First-principles data

When tetragonal Ta4BC (P4/nbm) is calculated with MS2, the density of states within about 0.4 eV of the Fermi energy is 0.425 states/eV per atom.
When Ru4Pt2NiAl7 (P4mm) (at 8 GPa) is calculated with GGA-PBEsol, the density of states within about 0.4 eV of the Fermi energy is 0.428 states/eV per atom.
When monoclinic C5Si7 (Cm) is calculated with GGA-PBE, the density of states within about 0.4 eV of the Fermi energy is 0.170 states/eV per atom.
We ran GGA-PBEsol on cubic cobalt diselenide and found that its density of states within about 0.4 eV of the Fermi energy is 0.715 states/eV per atom.
We ran r2SCAN meta-GGA on rhombohedral tantalum tungsten carbide (Ta5W2C7) (R-3m) (+2.25% biaxial strain parallel to (0001)) and found that its density of states within about 0.4 eV of the Fermi energy is 0.358 states/eV per atom and its avg. in-plane stress (+ = tension) is 13.25 GPa.
When monoclinic tungsten manganese cobalt phosphide (W3MnCo4P4) (Pm) (-1.6% biaxial strain parallel to (010)) is calculated with GGA-PBEsol, the density of states within about 0.4 eV of the Fermi energy is 0.723 states/eV per atom, the degree of spin polarisation around EF is 4.42 %, the largest atomic spin magnetic moment is 1.968 Bohr magnetons and the E(ε) − E(0) is 6.242 meV per atom.
When monoclinic hafnium titanium nitride (Hf2Ti5N7) (C2/m) (C2/m configuration, 48% heteroatomic pairs) is calculated with r2SCAN+rVV10, the density of states within about 0.4 eV of the Fermi energy is 0.416 states/eV per atom.
When thiospinel tricobalt tetrasulfide (+2.25% biaxial strain parallel to (001)) is calculated with GGA-PBEsol, the density of states within about 0.4 eV of the Fermi energy is 0.618 states/eV per atom, the E(ε) − E(0) is 9.059 meV per atom and the avg. in-plane stress (+ = tension) is 4.580 GPa.
When trigonal niobium tungsten selenide (NbWSe4) (P-3m1) (-1.6% biaxial strain parallel to (0001)) is calculated with rev-vdW-DF2, the density of states within about 0.4 eV of the Fermi energy is 0.429 states/eV per atom, the E(ε) − E(0) is 7.364 meV per atom and the avg. in-plane stress (+ = tension) is -3.431 GPa.
When Nb4RuAlC2 (P-3m1) (+4.5% shear strain between [0001] and [11-20]) is calculated with r2SCAN meta-GGA, the density of states within about 0.4 eV of the Fermi energy is 0.452 states/eV per atom, the E(ε) − E(0) is 6.553 meV per atom and the shear component of the stress tensor is 3.029 GPa.
We ran GGA-PBE on monoclinic Fe-Pt-Ni-Ag compound Fe3Pt6Ni2Ag (C2/m) (+1.2% biaxial strain parallel to (010)) and found that its density of states within about 0.4 eV of the Fermi energy is 0.924 states/eV per atom, its degree of spin polarisation around EF is -51.60 %, its largest atomic spin magnetic moment is 3.227 Bohr magnetons, its E(ε) − E(0) is 4.300 meV per atom and its avg. in-plane stress (+ = tension) is 4.090 GPa.
When trigonal Ag-Cu-Al compound Ag5Cu2Al5 (P3m1) (at the lattice parameters of Ag5Cu2In5) is calculated with r2SCAN meta-GGA (remark: doubtful: a control may not isolate what it is meant to, or may not be quite as described), the density of states within about 0.4 eV of the Fermi energy is 0.349 states/eV per atom.
We ran optB88-vdW on tetragonal HgBa2Ca2Cu3O8 (P4/mmm) (remark: doubtful) and found that its density of states within about 0.4 eV of the Fermi energy is 0.141 states/eV per atom.
When trigonal Nb3Mo3C2N4 (P-3m1) is calculated with GGA-PBE, the density of states within about 0.4 eV of the Fermi energy is 0.461 states/eV per atom.
We ran optB86b-vdW on tetragonal Ti-Ag-Au compound Ti6AgAu (P4/mmm) (P4/mmm configuration, 67% heteroatomic pairs) and found that its density of states within about 0.4 eV of the Fermi energy is 1.592 states/eV per atom.
We ran SCAN on monoclinic Au-Cu-Sn compound AuCuSn2 (C2/m) (-3% [001] uniaxial strain) and found that its density of states within about 0.4 eV of the Fermi energy is 0.324 states/eV per atom and its applied uniaxial stress (σ > 0 for tension) is -5.368 GPa.
When V2AlO4 (I41/amd) (-1.5% biaxial strain in the (001) plane) is calculated with GGA-PBEsol (remark: doubtful), the density of states within about 0.4 eV of the Fermi energy is 0.373 states/eV per atom.
We ran GGA-PBEsol on monoclinic Pt-Cu-Sn compound PtCu5Sn6 (C2/m) and found that its density of states within about 0.4 eV of the Fermi energy is 0.336 states/eV per atom.
When hexagonal lithium niobium sulfide (LiNbS2) (P-6m2) is calculated with GGA-PBE, the density of states within about 0.4 eV of the Fermi energy is 0.327 states/eV per atom.
We ran r2SCAN meta-GGA on hexagonal tungsten germanide (W5Ge3) (P63/mcm) (-1% biaxial strain parallel to (10-10)) and found that its density of states within about 0.4 eV of the Fermi energy is 0.650 states/eV per atom.
When xifengite (Fe5Si3) ((0001) plane strained biaxially by +2%, remaining dimensions unchanged) is calculated with RPBE, the density of states within about 0.4 eV of the Fermi energy is 0.848 states/eV per atom, the degree of spin polarisation around EF is -57.69 % and the largest atomic spin magnetic moment is 1.977 Bohr magnetons. In experiments on unstrained Fe5Si3 (D8_8 (Mn5Si3 type), P63/mcm), the ordered moment is 1.55 μB (for Fe, 0 K, 6g site).
When orthorhombic zirconium chromium nitride (Zr5CrN6) (Pmmm) is calculated with GGA-PBEsol, the density of states within about 0.4 eV of the Fermi energy is 0.334 states/eV per atom, the degree of spin polarisation around EF is 5.01 % and the largest atomic spin magnetic moment is 2.267 Bohr magnetons.
We ran optB88-vdW on HfMo2VO8 (P-4m2) and found that its density of states within about 0.4 eV of the Fermi energy is 0.512 states/eV per atom, its degree of spin polarisation around EF is 18.70 % and its largest atomic spin magnetic moment is 1.183 Bohr magnetons.
We ran r2SCAN meta-GGA on trigonal Pd-Cu-In compound PdCu7In4 (P-3m1) (+1% [11-20] uniaxial strain) and found that its density of states within about 0.4 eV of the Fermi energy is 0.220 states/eV per atom.
We ran GGA-PBEsol on orthorhombic manganese iron cobalt boride (MnFe2CoB2) (Cmm2) and found that its density of states within about 0.4 eV of the Fermi energy is 0.935 states/eV per atom, its degree of spin polarisation around EF is 0.04 % and its largest atomic spin magnetic moment is 1.430 Bohr magnetons.
When tetragonal TiSiGeNbO8 (I-4m2) is calculated with r2SCAN meta-GGA, the density of states within about 0.4 eV of the Fermi energy is 0.178 states/eV per atom, the degree of spin polarisation around EF is 83.26 % and the largest atomic spin magnetic moment is 0.758 Bohr magnetons.
We ran PBE+D3(BJ) on trigonal hafnium vanadium selenide (Hf3V2Se10) (P-3m1) (-1.5% biaxial strain parallel to (0001)) (remark: doubtful) and found that its density of states within about 0.4 eV of the Fermi energy is 0.403 states/eV per atom, its largest atomic spin magnetic moment is 1.213 Bohr magnetons and its E(ε) − E(0) is 4.011 meV per atom.
We ran r2SCAN meta-GGA on tetragonal CrNbS2O10 (P4) (+3% [100] uniaxial strain) (remark: doubtful: the cells may be in different spin or electronic states, so their differences needn't come from the stated change) and found that its density of states within about 0.4 eV of the Fermi energy is 0.216 states/eV per atom, its degree of spin polarisation around EF is 92.26 % and its largest atomic spin magnetic moment is 2.536 Bohr magnetons.
We ran GGA-PBEsol on Hf2WTiO8 (Pm) and found that its density of states within about 0.4 eV of the Fermi energy is 0.354 states/eV per atom, its degree of spin polarisation around EF is 26.01 % and its largest atomic spin magnetic moment is 0.354 Bohr magnetons.
When monoclinic Ni-Au-Ag-In compound NiAuAg6In4 (Cm) is calculated with DFT-LDA, the density of states within about 0.4 eV of the Fermi energy is 0.361 states/eV per atom.
We ran DFT-LDA on theta-Al2Cu (I4/mcm) and found that its density of states within about 0.4 eV of the Fermi energy is 0.335 states/eV per atom.
We ran r2SCAN meta-GGA on orthorhombic cobalt digermanide (Cmce) and found that its density of states within about 0.4 eV of the Fermi energy is 0.373 states/eV per atom.